Computed values

| crystal | space group | method | formation energy [eV per atom] |
|---|---|---|---|
| LaAg2Ga2 | I4/mmm | SCAN+rVV10 | -0.51 |